Computed values

Within HSE06, a V_O⁰ center (next to 1 Mg, 2 Sn and 1 Zn) in ordered Mg₀.₅Zn₁.₅SnO₄ (C2/m) (28-atom host supercell, chemical potentials taken from the elemental phases) (remark: doubtful: it includes the strain energy of another functional's geometry) is found to have a defect formation energy of 4.64 eV.

A (100) surface slab of LaIrSn₃ (ca. 10 Å thick, in the ordered crystal's own setting, outermost Sn sites occupied by Cd) was studied in HSE12, where its N(E) within ~0.2 eV of EF equals 0.315 states/eV per atom.

Within r2SCAN+rVV10, SrOsO₃(001) surface (C2/m) (12.3 Å thick layer) is found to have an EA of 4.15 eV.

Pt₄AuCu (P4/mmm) was studied in PET-OMat-S (machine-learned potential), where its elastic tensor component C44 equals 55.95 GPa, its ν (Hill average) equals 0.385, its polycrystalline longitudinal sound velocity equals 3.773 km s⁻¹, its speed of sound (shear waves, polycrystal) equals 1.631 km s⁻¹ and its elastic-constant Debye temperature TD equals 220.7 K.

Within PBEsol, a Sb_Bi center in BiAlO₃ (P4mm) (1-in-8 replacement) is found to have a substitutional energy of 0.20 eV.

Within LDA, Sn₂Pb₂GeSTe₄ (Imm2) is found to have a ΔHf of -0.30 eV atom⁻¹.

ordered GeS₀.₄Se₀.₄Te₀.₂(010) surface (Cm) (7.8 Å thick layer) was studied in HISS+SOC, where its calculated minimum direct band gap equals 1.565 eV.

Within PBEsol, Ba₂InTe₄ (P2₁/m) is found to have a ΔHf of -1.10 eV atom⁻¹.